Calculated properties

CdAlInS2Te2 (C2)
functional: mBJ
CBM effective mass: 0.27 m_0

NaNbWO₆ (P4̄2₁m, #113), -0.5% biaxial strain in the (001) plane
functional: GLLB-SC
remark: doubtful
CBM effective mass: 1.18 m_0

AgCu₂PSe₄ (I4̄2m, #121)
functional: DFT-HSE06
CBM effective mass: 0.14 m_0

pyrite-type platinum pernitride, +0.8% biaxial strain in the (001) plane
functional: HISS
remark: doubtful
CBM effective mass: 0.68 m_0

Cd3Mg2Te5 (R3m), +2.4% biaxial strain in the (0001) plane
functional: DFT-r2SCAN
CBM effective mass: 0.13 m_0

Rb₂CaPbBr₆ (Fm3̄m, #225)
functional: DFT-r2SCAN
CBM effective mass: 0.46 m_0

Cs₂KHS₂O₈ (C2/m, #12), on the lattice of Cs2KHSe2O8
functional: DFT-r2SCAN
CBM effective mass: 0.50 m_0

K₂BaCd₂S₄ (C2/m, #12)
functional: DFT-PBEsol
CBM effective mass: 0.29 m_0